DFT results

PBEsol gives Ge2HfO8Sn (Imm2) a bulk modulus B_0 of 207 GPa.
r2SCAN gives the (100) surface of URh2Ge2 (P4/nmm) (6.2 Å film) (remark: not the ground state; doubtful: the cell's symmetry or starting geometry may have kept it from a lower structure) a workfunction of 4.1 eV.
v2-sregTM gives the (10-10) surface of CMo2Pt (P-3m1) (film 10.0 angstroms in thickness) a workfunction of 4.2 eV.
MACE-MPA-0 (machine-learned potential) gives BaCo2Si2 (I4/mmm) a minimum optical phonon frequency ω_min at the Γ point (imaginary modes negative) of 110.7 cm-1.
LDA predicts that a slab cut parallel to the (110) plane of GaHf2Nb (thickness ~7 Å, In replacing the outermost Ga atoms) has a DOS within ~0.2 eV of E_F of 0.994 states/eV per atom.
LDA predicts that the (100) surface of MgSe2 (C2/m) (film 9.2 angstroms in thickness) has a theoretical band gap of 0.0 eV.
r2SCAN gives a neutral Pd vacancy defect (Vac_Pd) (8-fold site) in Al4MgPd3Y2 (P-4m2) (40 atoms/cell) an average outward displacement of the defect's nearest neighbors of 0.093 angstrom and a largest atomic shift in the host crystal of 0.308 angstrom.
HSE06 gives a (110) film of CaLaCuGa (about 10 Å thick) a theoretical band gap of 0.0 eV.